r2SCAN predicts that δ-zirconium(II) hydride (r2SCAN-relaxed structure) (remark: the lattice has imaginary phonons at 295 K in one or more functionals) has a product of bulk resistivity and electron mean free path, ρ₀λ, for constant mean free path of 13.5 ×10⁻¹⁶ Ω m².
LAK gives GaAuHf in P-6m2 (r2SCAN-relaxed structure) a product of bulk resistivity and electron mean free path for current along a, with constant mean free path of 42.6 ×10⁻¹⁶ Ω m², a resistivity–mean free path product for transport along c, constant-λ approximation of 38.4 ×10⁻¹⁶ Ω m² and a resistivity times electron mean free path (same λ for all states, from the directional mean of the conductivity) of 41.1 ×10⁻¹⁶ Ω m².
PBEsol predicts that C15 Rh2La in Fd-3m (r2SCAN-relaxed structure) has a product of bulk resistivity and electron mean free path, ρ₀λ, for constant mean free path of 18.1 ×10⁻¹⁶ Ω m².
LAK gives YNi2Al3 in P6/mmm (r2SCAN structure) a product of bulk resistivity and electron mean free path for current along a, with constant mean free path of 19.9 ×10⁻¹⁶ Ω m², a resistivity–mean free path product for transport along c, constant-λ approximation of 14.2 ×10⁻¹⁶ Ω m² and a resistivity times electron mean free path (same λ for all states, from the directional mean of the conductivity) of 17.5 ×10⁻¹⁶ Ω m².
HSE06 gives Hg3Zr in Pm-3m (r2SCAN-relaxed structure) (remark: the lattice has imaginary phonons at 295 K in one or more functionals) a product of bulk resistivity and electron mean free path, ρ₀λ, for constant mean free path of 11.9 ×10⁻¹⁶ Ω m².
LAK predicts that ZnPt5As in P4/mmm (r2SCAN-relaxed structure) has a product of bulk resistivity and electron mean free path for current along a, with constant mean free path of 14.7 ×10⁻¹⁶ Ω m², a resistivity–mean free path product for transport along c, constant-λ approximation of 15.3 ×10⁻¹⁶ Ω m² and a resistivity times electron mean free path (same λ for all states, from the directional mean of the conductivity) of 14.9 ×10⁻¹⁶ Ω m².
r2SCAN gives Ta5Ge3B in P63/mcm (r2SCAN-relaxed structure) a product of bulk resistivity and electron mean free path for current along a, with constant mean free path of 19.1 ×10⁻¹⁶ Ω m², a resistivity–mean free path product for transport along c, constant-λ approximation of 12.4 ×10⁻¹⁶ Ω m² and a resistivity times electron mean free path (same λ for all states, from the directional mean of the conductivity) of 16.2 ×10⁻¹⁶ Ω m².
LAK predicts that RhTaGe in Pnma (r2SCAN-optimized geometry with lattice parameters b < a < c) has a product of bulk resistivity and electron mean free path for current along a, with constant mean free path of 70.1 ×10⁻¹⁶ Ω m², a b-axis ρ₀λ figure of merit in the constant-mean-free-path approximation of 56.1 ×10⁻¹⁶ Ω m², a resistivity–mean free path product for transport along c, constant-λ approximation of 79.2 ×10⁻¹⁶ Ω m² and a resistivity times electron mean free path (same λ for all states, from the directional mean of the conductivity) of 67.1 ×10⁻¹⁶ Ω m².
LAK gives WRh3 in P63/mmc (r2SCAN structure) a product of bulk resistivity and electron mean free path for current along a, with constant mean free path of 12.2 ×10⁻¹⁶ Ω m², a resistivity–mean free path product for transport along c, constant-λ approximation of 8.31 ×10⁻¹⁶ Ω m² and a resistivity times electron mean free path (same λ for all states, from the directional mean of the conductivity) of 10.5 ×10⁻¹⁶ Ω m².
r2SCAN+SOC gives Sn5Ba in P6/mmm (r2SCAN-relaxed structure) a product of bulk resistivity and electron mean free path for current along a, with constant mean free path of 10.2 ×10⁻¹⁶ Ω m², a resistivity–mean free path product for transport along c, constant-λ approximation of 47.9 ×10⁻¹⁶ Ω m² and a resistivity times electron mean free path (same λ for all states, from the directional mean of the conductivity) of 13.9 ×10⁻¹⁶ Ω m².
LAK gives Al2YGe2 in P-3m1 (r2SCAN-relaxed structure) a product of bulk resistivity and electron mean free path for current along a, with constant mean free path of 12.9 ×10⁻¹⁶ Ω m², a resistivity–mean free path product for transport along c, constant-λ approximation of 95.2 ×10⁻¹⁶ Ω m² and a resistivity times electron mean free path (same λ for all states, from the directional mean of the conductivity) of 18.1 ×10⁻¹⁶ Ω m².
LAK predicts that Sn4Zn2Li3 in P63/mmc (r2SCAN-relaxed structure) has a product of bulk resistivity and electron mean free path for current along a, with constant mean free path of 27.0 ×10⁻¹⁶ Ω m², a resistivity–mean free path product for transport along c, constant-λ approximation of 50.1 ×10⁻¹⁶ Ω m² and a resistivity times electron mean free path (same λ for all states, from the directional mean of the conductivity) of 31.9 ×10⁻¹⁶ Ω m².